HSE06 hybrid DFT predicts that the C$_{O}$–Ti$_{Hf}$ center in HfO$_2$ [Pca2$_1$] (charge -1, spin 1/2, on the O site with 3 Hf at a mean 2.10 Å, about C1 symmetry, nucleus: O with 3 Hf at 2.08 to 2.18 Å and 1 Ti at 2.38 Å, 2.79 Å from the atom with the most spin) (remark: this charge is never the stable one; the electron may be partly the host's own) has a net p spin on the atom (in its PAW sphere) of 0.020 electrons.